Simulation summary

At the RS-DDH level, Zn2CdTe3 (zinc cadmium telluride) (Cmc2_1, No. 36) shows a computed band gap of 1.90 eV.